Si-terminated C49-TiSi2(021) with Pt in place of one Si atom 5.1 Å below the surface (lattice parameters a < c < b) was studied in rev-vdW-DF2 (remark: the real surface would probably be partly covered by its own adatoms), where its vertical position of Pt above the clean surface's outermost atoms equals -5.16 angstrom, its shift of Pt from its lattice site equals 0.15 angstrom, its r(Pt–nearest Si) equals 2.50 angstrom, its r(Pt–nearest Ti) equals 2.68 angstrom, its Bader charge of the platinum atom equals -1.38 e and its maximum host-atom displacement equals 0.15 angstrom.